DFT results

Crystal & Symmetry & Case & Theory & Result \\
\hline
CsZnCl$_3$ & Pm-3m & - & PBEsol & mean electron mass 0.21 electron masses \\
GaAl$_2$N$_3$ & P3m1 & -1% isotropic strain within the (0001) plane & PBE & volume 11 Å³ per atom \\